compound  space group  theory  formation energy [eV per atom]
KGaSb2  P42/mnm  r2SCAN+rVV10  -0.4
AlFeK2O4  C2221  r2SCAN+U  -2.3
NaAgF4  I4/mcm  r2SCAN+rVV10  -1.9
La2PbSb2Te3  Cmcm  r2SCAN+rVV10  -1.2